1. gas-phase formation of Nb(SiHCl2)I4 and HI from NbI5 and SiH2Cl2 by silylation: ωB97M-V//ωB97X-D3(BJ) (remark: not checked against measurements) enthalpy of activation at 298 K (singlet pathway, from separated reactants) 88.5 kJ/mol